Calculations on the reaction Zr* + 4 F* + 2 Al(CH3)3(g) → Zr vacancy + ZrF2(CH3)2(g) + 2 AlF(CH3)2(g) at a top Zr atom (originally bonded to 6 F) on β-ZrF4 (100) facet (cell area 1.54 nm²) with RPBE//r2SCAN+rVV10 (remark: r2SCAN+rVV10 missed its lab check on which materials etch) yield an overall reaction energy per atom removed of 1.28 eV.
With RPBE//r2SCAN+rVV10, we obtain for the reaction Ag* + Cl* + Hacac(g) → Ag vacancy + Ag(acac)(g) + HCl(g) at a top Ag atom (originally bonded to 4 Cl) on AgCl(100) surface (cell area 1.81 nm²) (remark: r2SCAN+rVV10 missed its lab check on which materials etch; the whole slab distorted, so it may not be the real surface) an overall reaction energy per atom removed of 1.80 eV.
Calculations on the reaction La* + 3 F* + 2 CH3COOH(g) → La vacancy + LaF(CH3COO)2(g) + 2 HF(g) at a top La atom (originally bonded to 9 F) on LaF3(0001) surface (cell area 1.33 nm²) with r2SCAN+rVV10 (remark: this method missed its lab check on which materials etch) yield an overall reaction energy per atom removed of 6.00 eV.
Calculations on the reaction La* + 3 Cl* + 2 Hacac(g) → La vacancy + LaCl(acac)2(g) + 2 HCl(g) at a top La atom (originally bonded to 8 Cl) on LaCl3(10-10) surface (cell area 1.96 nm²) with ωB97M-V//r2SCAN+rVV10 (remark: r2SCAN+rVV10 missed its lab check on which materials etch) yield an overall reaction energy per atom removed of 4.37 eV.
With RPBE//r2SCAN+rVV10, we obtain for the reaction Ga* + 3 F* + H(Me2amd)(g) → Ga vacancy + GaF2(Me2amd)(g) + HF(g) (Me2amd = N,N'-dimethylacetamidinate) at a top Ga atom (originally bonded to 5 F) on five-coordinate site of GaF3(01-12) (cell area 2.01 nm²) (remark: r2SCAN+rVV10 missed its lab check on which materials etch) an overall reaction energy per atom removed of 1.77 eV.
With ωB97M-V//r2SCAN+rVV10, we obtain for the reaction Zn* + 2 F* + 2 Sn(acac)2(g) → Zn(acac)2(g) + 2 SnF(acac)(g) at the added Zn atom (originally bonded to 5 F) on (110) surface of ZnF2 with one extra ZnF2 unit (cell area 1.65 nm²) (remark: r2SCAN+rVV10 missed its lab check on which materials etch) an overall reaction energy per atom removed of 0.95 eV.
Calculations on the reaction Sc* + 3 F* + 3 HBr(g) → Sc vacancy + ScBr3(g) + 3 HF(g) at a top Sc atom (originally bonded to 5 F) on five-coordinate site of ScF3(100) (cell area 1.62 nm²) with ωB97M-V//r2SCAN+rVV10 (remark: r2SCAN+rVV10 missed its lab check on which materials etch; the vacancy's form may be peculiar to r2SCAN+rVV10) yield an overall reaction energy per atom removed of 5.80 eV.
With HSE06-D3(BJ)//r2SCAN+rVV10, we obtain for the reaction Hf* + 4 F* + SiH4(g) → Hf vacancy + HfHF3(g) + SiH3F(g) at a top Hf atom (originally bonded to already come out onto the surface, 6.3 Å from its site, and has 6 F) on fluorinated monoclinic HfO2(-111), with 18.3 F per nm² (in a rebuilt form of the surface, 1.31 nm² cell) (remark: r2SCAN+rVV10 missed its lab check on which materials etch; the surface has many rebuilt forms, and lower ones may exist; the surface is metastable, as it has a lower form) an overall reaction energy per atom removed of 3.60 eV.
Calculations on the reaction Al* + 3 F* + Zn(C2H5)2(g) → Al vacancy + AlF2(C2H5)(g) + ZnF(C2H5)(g) at a top Al atom (originally bonded to 5 F) on glassy AlF3 (cell area 1.39 nm²) with RPBE//r2SCAN+rVV10 (remark: r2SCAN+rVV10 missed its lab check on which materials etch; one site of one small amorphous model) yield an overall reaction energy per atom removed of 2.89 eV.
With rev-vdW-DF2//r2SCAN+rVV10, we obtain for the reaction Zr* + 4 F* + 3 HCl(g) → Zr vacancy + ZrFCl3(g) + 3 HF(g) at a top Zr atom (originally bonded to already come out onto the surface, 6.4 Å from its site, and has 6 F) on F-terminated m-ZrO2(-111) (18.0 F nm⁻²) (for a reconstructed variant of the surface, lateral cell area 1.33 nm²) (remark: r2SCAN+rVV10 missed its lab check on which materials etch; the surface has many rebuilt forms, and lower ones may exist; the surface is metastable, as it has a lower form) an overall reaction energy per atom removed of 2.69 eV.
Calculations on the reaction Hf* + 4 F* + HCl(g) → Hf vacancy + HfF3Cl(g) + HF(g) at a top Hf atom (originally bonded to 6 F) on glassy HfF4 (cell area 1.39 nm²) with rev-vdW-DF2//r2SCAN+rVV10 (remark: r2SCAN+rVV10 missed its lab check on which materials etch; one site of one small amorphous model) yield an overall reaction energy per atom removed of 2.43 eV.
Calculations on the reaction Ga* + 3 F* + 2 HNMe2(g) → Ga vacancy + GaF(NMe2)2(g) + 2 HF(g) at a top Ga atom (originally bonded to 3 F and 2 O) on (010) surface of fluorinated β-Ga2O3, 11.6 F atoms/nm² (cell area 1.37 nm²) with rev-vdW-DF2//r2SCAN+rVV10 (remark: r2SCAN+rVV10 missed its lab check on which materials etch; the surface is metastable, as it has a lower form) yield an overall reaction energy per atom removed of 4.66 eV.
Calculations on the reaction Pb* + 2 F* + Si(CH3)3(OCH3)(g) → Pb vacancy + PbF(OCH3)(g) + SiF(CH3)3(g) at a top Pb atom (originally bonded to 7 F) on β-PbF2 (111) facet (cell area 1.35 nm²) with HSE06-D3(BJ)//r2SCAN+rVV10 (remark: r2SCAN+rVV10 missed its lab check on which materials etch; the vacancy's form may be peculiar to r2SCAN+rVV10) yield an overall reaction energy per atom removed of 3.12 eV.
With RPBE//r2SCAN+rVV10, we obtain for the reaction Zr* + 4 F* + Hhfac(g) → Zr vacancy + ZrF3(hfac)(g) + HF(g) at a top Zr atom (originally bonded to 6 F) on β-ZrF4 (100) facet (cell area 1.54 nm²) (remark: r2SCAN+rVV10 missed its lab check on which materials etch) an overall reaction energy per atom removed of 0.89 eV.
Calculations on the reaction Al* + 3 F* + 3 H2(g) → Al vacancy + AlH3(g) + 3 HF(g) at a top Al atom (originally bonded to 3 O and 3 F) on fluorinated α-Al2O3(0001) with 15.3 F/nm² (cell area 1.37 nm²) with ωB97M-V//r2SCAN+rVV10 (remark: r2SCAN+rVV10 missed its lab check on which materials etch) yield an overall reaction energy per atom removed of 9.72 eV.
With RPBE//r2SCAN+rVV10, we obtain for the reaction Pd* + 2 Cl* + TMEDA(g) → Pd vacancy + PdCl2(TMEDA)(g) (TMEDA = tetramethylethylenediamine) at a top Pd atom (originally bonded to 4 Cl) on (110) facet of α-PdCl2 (cell area 1.55 nm²) (remark: not checked against measurements) an overall reaction energy per atom removed of 0.10 eV.
With HSE06-D3(BJ)//r2SCAN+rVV10, we obtain for the reaction Mg* + 2 Cl* + CH3OH(g) → Mg vacancy + MgCl(OCH3)(g) + HCl(g) at a top Mg atom (originally bonded to 5 Cl) on MgCl2(10-14) surface (cell area 1.56 nm²) (remark: r2SCAN+rVV10 missed its lab check on which materials etch) an overall reaction energy per atom removed of 4.37 eV.
With rev-vdW-DF2//r2SCAN+rVV10, we obtain for the etch reaction Cu(s) + 2 HCl(g) + NH3(g) → CuCl2(NH3)(g) + H2(g) of elemental Cu in bulk form [Fm-3m] (remark: only r2SCAN+rVV10 has a lab check's verdict) an overall reaction energy per atom removed of 0.30 eV.
Calculations on the etch reaction 1/2 Y2O3(s) + 3 HCl(g) + PMe3(g) → YCl3(PMe3)(g) + 1.5 H2O(g) of solid Y2O3 [Ia-3] with rev-vdW-DF2//r2SCAN+rVV10 (remark: only r2SCAN+rVV10 has a lab check's verdict) yield an overall reaction energy per atom removed of -0.25 eV.
Calculations on the reaction Ti* + 4 HCOOH(g) → Ti vacancy holding 4 H + Ti(HCOO)4(g) at a top Ti atom (originally bonded to 5 O) on bare rutile TiO2(110) (1.15 nm² cell) with r2SCAN+rVV10 (remark: this method missed its lab check on which materials etch; sensitive to the slab's thickness) yield an overall reaction energy per atom removed of -1.14 eV.
Calculations on the etch reaction LiF(s) + C2H6(g) → Li(C2H5)(g) + HF(g) of bulk LiF [Fm-3m] with r2SCAN+rVV10 yield an overall reaction energy per atom removed of 5.86 eV.
With HSE06-D3(BJ)//r2SCAN+rVV10, we obtain for the reaction Zn* + 2 F* + NMe3(g) → Zn vacancy + ZnF2(NMe3)(g) at a top Zn atom (originally bonded to 4 F and 1 O) on fluorinated wurtzite ZnO (10-10) surface with an F coverage of 11.9 nm⁻² (cell area 1.34 nm²) (remark: not checked against measurements; the surface is metastable, as it has a lower form) an overall reaction energy per atom removed of 1.56 eV.
With ωB97M-V//r2SCAN+rVV10, we obtain for the etch reaction SnO2(s) + 4 HCOOH(g) → Sn(HCOO)4(g) + 2 H2O(g) of solid SnO2 [P42/mnm] (remark: only r2SCAN+rVV10 has a lab check's verdict) an overall reaction energy per atom removed of 0.58 eV.
With rev-vdW-DF2//r2SCAN+rVV10, we obtain for the etch reaction 1/2 Cu2O(s) + Hacac(g) → Cu(acac)(g) + 0.5 H2O(g) of bulk Cu2O [Pn-3m] (remark: only r2SCAN+rVV10 has a lab check's verdict) an overall reaction energy per atom removed of 1.73 eV.
With rev-vdW-DF2//r2SCAN+rVV10, we obtain for the reaction Al* + 3 F* + TMEDA(g) → Al vacancy + AlF3(TMEDA)(g) (TMEDA = tetramethylethylenediamine) at a top Al atom (originally bonded to 4 F and 2 O) on amorphous AlOF (in a rebuilt form of the surface, 1.39 nm² cell) (remark: not checked against measurements; one site of one small amorphous model) an overall reaction energy per atom removed of 2.68 eV.
With rev-vdW-DF2//r2SCAN+rVV10, we obtain for the reaction Sr* + 2 F* + Sn(acac)2(g) → Sr vacancy + SrF(acac)(g) + SnF(acac)(g) at a top Sr atom (originally bonded to 7 F) on SrF2(111) surface (cell area 1.29 nm²) (remark: r2SCAN+rVV10 missed its lab check on which materials etch) an overall reaction energy per atom removed of 5.54 eV.
With RPBE//r2SCAN+rVV10, we obtain for the reaction Y* + 3 F* + 2 Ga(NMe2)3(g) → Y vacancy + YF(NMe2)2(g) + 2 GaF(NMe2)2(g) at a top Y atom (originally bonded to 8 F) on YF3(010) surface (cell area 1.66 nm²) (remark: r2SCAN+rVV10 missed its lab check on which materials etch) an overall reaction energy per atom removed of 4.59 eV.
Calculations on the etch reaction Rh(s) + 2 HCl(g) + 3 CO(g) → RhCl2(CO)3(g) + H2(g) of elemental Rh in bulk form [Fm-3m] with rev-vdW-DF2//r2SCAN+rVV10 (remark: only r2SCAN+rVV10 has a lab check's verdict) yield an overall reaction energy per atom removed of -1.01 eV.
Calculations on the etch reaction MgO(s) + 2 Hacnac(g) → Mg(acnac)2(g) + H2O(g) (acnac = 4-iminopent-2-en-2-olate) of solid MgO [Fm-3m] with ωB97M-V//r2SCAN+rVV10 (remark: only r2SCAN+rVV10 has a lab check's verdict) yield an overall reaction energy per atom removed of 0.93 eV.
Calculations on the reaction Mg* + 2 F* + 2 CH4(g) → Mg vacancy + Mg(CH3)2(g) + 2 HF(g) at a top Mg atom (originally bonded to 5 F) on MgF2(110) surface (cell area 1.58 nm²) with ωB97M-V//r2SCAN+rVV10 (remark: r2SCAN+rVV10 missed its lab check on which materials etch) yield an overall reaction energy per atom removed of 10.07 eV.
Calculations on the reaction Sn* + 4 F* + PMe3(g) → Sn vacancy + SnF4(PMe3)(g) at a top Sn atom (originally bonded to 6 F) on SnF4(001) surface (cell area 1.65 nm²) with HSE06-D3(BJ)//r2SCAN+rVV10 (remark: not checked against measurements) yield an overall reaction energy per atom removed of 2.53 eV.
With rev-vdW-DF2//r2SCAN+rVV10, we obtain for the reaction Zr* + 4 F* + THF(g) → Zr vacancy + ZrF4(THF)(g) at a top Zr atom (originally bonded to already come out onto the surface, 6.4 Å from its site, and has 6 F) on fluorinated monoclinic ZrO2(-111), with 18.0 F per nm² (in a rebuilt form of the surface, 1.33 nm² cell) (remark: not checked against measurements; the surface has many rebuilt forms, and lower ones may exist; the surface is metastable, as it has a lower form) an overall reaction energy per atom removed of 1.12 eV.